formula	symmetry	case	functional	remark	result
oxygen vacancy close to the Si(001)–SiO2 interface in structural model 2	-	1.4 Å into the amorphous SiO2 from interface 1, total charge 0, reaction: Si-Si + H2O → Si-OH + H-Si	HISS	one path at one site in one model; not checked against measurements	energy of the transition state relative to the neutral site alone and H2O in the gas 1.30 eV; energy of the final state relative to the neutral site alone and H2O in the gas -1.18 eV
N2H4 adsorbed on θ-TaN(0001), with a full layer of NH in the places of the next N	-	coverage 1.12 per nm², intact	r2SCAN+rVV10	an idealized termination	net Bader charge on the adsorbate 0.00 e; work function change on adsorption -0.29 eV
sigma-3 [1-10] tilt boundary joining the (11-1) plane of one bcc W grain to the (-1-15) plane of the other	-	-	DFT-r2SCAN	this method missed its lab check	grain boundary energy 1.416 J/m²; excess volume per area 0.14 Å
TiO2:Ga,H (rutile, 2 Ga_Ti + 2 H_i in 8 f.u.)	-	most stable arrangement identified, P1 cell fully relaxed at 0 GPa	DFT-PBEsol	not checked against measurements	lowest zone-center optical phonon (26-atom cell, no LO-TO splitting) 90 cm-1; highest zone-center optical phonon (26-atom cell, no LO-TO splitting) 3162 cm-1
hydrogenated amorphous silicon carbonitride (a-SiCN:H, 39 at.% H, Si36N22C28H54 cell)	-	reaction Si-CH3 + H2 → Si-H + CH4 of one molecule with one Si-CH3 bond, scission of one 1.86 Å bond chosen for its low-lying transition state, with 3 N and 1 C around the attacked silicon and 3 H and 1 Si around the leaving carbon, whose other bonds lie 109°, 112° and 113° from it	r2SCAN on r2SCAN+rVV10 geometries	not checked against measurements; the glass is a bond-switching model	energy of the molecule beside the bond before it reacts (relative to the free gas and the empty glass) -0.03 eV
NH_ads + O_ads -> OH_ads + N_ads on t-MoSi2(112) (Si-terminated)	-	-	harmonic transition-state theory on rev-vdW-DF2	this method missed its lab check on barriers; the surface itself rearranges	log10 of the backward rate constant in s⁻¹ (300 °C, per site at unit coverages) 7.5
polar orthorhombic (Pca21) ZrO2 with Mg on 3.12% of the cation sites and compensating vacancies on 1.56% of the O sites	-	clamped to the polar phase's (111) plane at -2% biaxial strain, in its own lowest orientation, one quasi-random Zr31MgO63 cell	r2SCAN+rVV10	-	volume per cation site 33.17 Å³; mean in-plane stress (positive if tensile) -7.5 GPa
the aqueous equilibrium [RuF(OH)(H2O)4]²⁺ ⇌ [RuF(OH)2(H2O)3]⁺ + H⁺	-	-	ωB97M-V/C-PCM//B3LYP-D4 with no outer waters and a literature proton hydration energy	the same calculation in ωB97M-V/SMD missed its lab check	pKa at 25 °C -18.7
cubic Al1 Ir1	Pm-3m, #221	unsupported (110) film with a thickness of 2.96 nm, made, 14-atomic-layer-thick film	PBEsol on rescaled r2SCAN geometries	not checked against measurements	excess energy over the bulk crystal (0 K) 0.114 eV/atom; excess energy per nominal surface area (0 K) 2.02 J/m²
hydroxylated (-111) surface of monoclinic HfO2 with 2.3 terminal OH/nm² and 2.3 bridging OH/nm²	-	band of the bend of OH bonded to two Hf (the 2nd highest in wavenumber of 4 such; one mode per cell) at the reacting site after the step O-H* + Hf(OMe)4 → O-Hf(OMe)3* + MeOH, slab model with a cell area of 1.3 nm²	r2SCAN+rVV10	such values missed their lab check in r2SCAN+rVV10; the product may have lower forms	harmonic wavenumber 960 cm-1; harmonic wavenumber with D in place of H 695 cm-1
tetragonal (P42/nmc) Hf0.5Zr0.5O2 with Co on 3.12% of the cation sites and compensating vacancies on 1.56% of the O sites	-	stress-free, one quasi-random Zr16Hf15CoO63 cell	DFT-HSE06	not checked against measurements	shortest edge of the pseudocubic cell 5.070 Å; middle edge of the pseudocubic cell 5.071 Å; longest edge of the pseudocubic cell 5.185 Å
ZrO2(-111) (monoclinic phase, bare surface)	-	etch step CH3Cl(g) → CH3 (on 1 O) + Cl (on 1 Zr) (CH3Cl breaking its C-Cl bond), in-plane supercell area: 1.33 nm2	transition-state theory on ωB97M-V//r2SCAN+rVV10	not checked against measurements	log10 of the rate of crossing the barrier in s⁻¹ (from the gas at 1 Torr, per free site, 250 °C) -6.4; log10 of the rate of crossing the barrier in s⁻¹ (from the gas at 1 Torr, per free site, 600 °C) -3.0; log10 of the rate constant of crossing the barrier in s⁻¹ (from the adsorbed state, 25 °C) -13.8; log10 of the rate constant of crossing the barrier in s⁻¹ (from the adsorbed state, 250 °C) -2.4; log10 of the rate constant of crossing the barrier in s⁻¹ (from the adsorbed state, 600 °C) 3.7
amorphous-phase Hf2Si2O5N2	-	reaction Si-N + NH3 → Si-NH2 + H-N of one molecule with one Si-N bond, at one 1.78 Å bond picked for a low transition state, with the attacked Si bonded to 2 O and 2 N, and the leaving N to 1 Si and 3 Hf at angles of 98°, 112° and 136° to the bond, in the product	r2SCAN+rVV10	a learned potential made the glass; other bonds change too	Bader charge of the attacked Si 3.18 e; Bader charge of the leaving N -1.68 e; Bader charge of the molecule's N -1.67 e; Bader charge of the transferred H 0.45 e
the gas-phase dissociative ionization e⁻ + SiMe3(NEt2) → SiMe3 + NEt2⁺ (rearranged) + 2 e⁻	-	-	B2GP-PLYP-D3(BJ)//ωB97X-D3(BJ)	not checked against measurements	thermochemical threshold energy at 0 K 9.09 eV
amorphous WO3 with 4.1 OH/nm² (model of the native oxide on W)	-	reaction O-H* + hexyne → O-(hexyne·H)* (hexyne = 3-hexyne), cell footprint 1.46 nm², gas pressure set to 10 Pa	transition-state theory on rev-vdW-DF2//r2SCAN+rVV10	this method missed its lab check on sticking probabilities; one patch of a glass that a learned potential made	Arrhenius activation energy of the reaction from the adsorbed state (250 °C) 0.89 eV; log10 of the rate constant of the reaction from the adsorbed state in s⁻¹ (250 °C) 3.7; log10 of the reverse rate constant in s⁻¹ (250 °C) -2.6; log10 of the forward rate per site in s⁻¹, ignoring the reverse reaction (250 °C) -2.0
isolated Sb atom on defective free-standing ML 1H-MoTe2 (one V_Te, upper Te sublayer)	-	at the saddle point for penetration through the sheet	r2SCAN+rVV10	-	deformation energy of the sheet 4.65 eV
Ru (0001), bare	-	tetrakis(ethylmethylamido)hafnium adsorbed on a full inhibitor layer of butanal (bound by butanal → C4H7O* + ½ H2; 3.8 per nm²), cell footprint 1.57 nm², gas pressure set to 10 Pa	transition-state theory on r2SCAN+rVV10	not checked against measurements; with estimated vibrations	log10 of the equilibrium fractional coverage by the intact molecule, ignoring reactions (250 °C) -9.3
monoclinic Ga1 In1 O4 Zn1	P2/m, #10	indium–oxygen divacancy, in the cation-ordered cell, at the In site with 6 O nearest neighbours (average bond 2.19 Å) and the O site with 3 In and 1 Zn nearest neighbours (average bond 2.12 Å), spin moment 1 μB for charge +2 and 2 μB for charge +1, with the charge-+1 state metastable	DFT-HSE06	one charge is never the lowest (negative U); from an extrapolated curve; such values missed their lab check	relaxation energy (charge +1, from the geometry of charge +2) 0.87 eV; Huang Rhys factor (charge +1, from the geometry of charge +2) 45
an isolated pair of neutral H and Ca atoms	-	lowest electronic state found, head-on collision, by centre-of-mass energy	scalar-relativistic PBE0	not checked against measurements	distance of closest approach (at 1000 eV) 0.1343 Å; distance of closest approach (at 3000 eV) 0.0637 Å
tetragonal ordered Ge0.25Si0.75	P-4m2, #115	Na-for-Ge substitution, ordered structure, atoms exchanged with the bulk elements	rev-vdW-DF2 with HSE06 band edges	not converged with the cell's size; not checked against measurements	formation energy with Fermi level in mid gap 3.49 eV; most stable charge with Fermi level in mid gap 0.00 e
zircon (ZrSiO4)	-	Zr vacancy defect, charge -3, spin 1/2, about Cs symmetry, nucleus: Si with 4 O at 1.60 to 1.69 Å, 1.69 Å from the atom with the most spin	r2SCAN on HSE06 geometries	this charge is never the stable one; the state is in doubt	net spin on the atom (in its Voronoi cell) -0.009 electrons
atomic F adsorbed on Si(110), with one H on each top Si atom	-	coverage 0.80 per nm²	HSE06-D3//r2SCAN+rVV10	not checked against measurements; a bond of the surface opens	adsorption energy (negative if bound) -3.22 eV; adsorption energy (against half a free F2 molecule) -2.45 eV
reactant complex of the gas-phase ligand exchange Rh(acac)3 + BH3 → RhH(acac)2 + BH2OC(CH3)(CHC(CH3)(O))	-	singlet; acac: acetylacetonate	ωB97X-D3(BJ)	-	B-O distance (bond that the reaction forms) 1.65 Å; B-O Mayer bond order (bond that the reaction forms) 0.47
electron-induced heterolytic cleavage InHF2 → InHF⁺ + F⁻ in the gas phase	-	-	ωB97M-V//ωB97X-D3(BJ)	not checked against measurements	thermochemical threshold energy at 0 K 9.10 eV